DFT results

Formula & Symmetry & Theory & Formation energy from the elements [eV/atom] \\
\hline
Ti2GeSi3 & P2/c & PET-OMat-S (machine-learned potential) & -0.51 \\